Calculated properties

Formula; Symmetry; Case; Theory; Result
Ba2SrS3 (barium strontium sulfide); P-3m1, No. 164; absolute temperature 300 K; r2SCAN+rVV10; "lattice thermal conductivity 5.0 W/(m K); isotopically pure lattice thermal conductivity 5.0 W/(m K); lattice thermal conductivity in 100 nm grains 2.9 W/(m K); lattice thermal diffusivity 3.9 mm²/s; isochoric heat capacity 1.29 MJ/(m³ K); heat capacity weighted anharmonic linewidth percent of frequency 1.8"
La3Ni2O7; Cmcm; at 300 K; r2SCAN+U; "lattice thermal conductivity 2.0 W/(m K); isotopically pure lattice thermal conductivity 2.0 W/(m K); lattice thermal conductivity in 100 nm grains 1.9 W/(m K); lattice thermal diffusivity 0.74 mm²/s; isochoric heat capacity 2.76 MJ/(m³ K); heat capacity weighted anharmonic linewidth percent of frequency 5.8"
CuCr3(PO4)4; Pm, No. 6; absolute temperature 300 K; r2SCAN+U; "lattice thermal conductivity (a) 11 W/(m K); lattice thermal conductivity (b) 12 W/(m K); lattice thermal conductivity (c) 11 W/(m K)"
In2AlN3; Cmc21; at 300 K; r2SCAN; "lattice thermal conductivity (a) 45 W/(m K); lattice thermal conductivity (b) 51 W/(m K); lattice thermal conductivity (c) 53 W/(m K)"
Mg2MnNb2O8 (magnesium manganese niobium oxide); C2/c, No. 15; absolute temperature 300 K; r2SCAN+U; "lattice thermal conductivity (a) 4.1 W/(m K); lattice thermal conductivity (b) 4.3 W/(m K); lattice thermal conductivity (c) 6.1 W/(m K)"
Zn2SnSiAs4; I-42m, No. 121; absolute temperature 300 K; r2SCAN; "lattice thermal conductivity 17 W/(m K); isotopically pure lattice thermal conductivity 18 W/(m K); lattice thermal conductivity in 100 nm grains 6.5 W/(m K); lattice thermal diffusivity 10 mm²/s; isochoric heat capacity 1.65 MJ/(m³ K); heat capacity weighted anharmonic linewidth percent of frequency 0.61"
AuIrS2; R-3m; at 300 K; r2SCAN; "lattice thermal conductivity (a) 38 W/(m K); lattice thermal conductivity (b) 38 W/(m K); lattice thermal conductivity (c) 38 W/(m K)"
SiPN3; Cc, No. 9; absolute temperature 600 K; r2SCAN; "lattice thermal conductivity (a) 38 W/(m K); lattice thermal conductivity (b) 35 W/(m K); lattice thermal conductivity (c) 41 W/(m K)"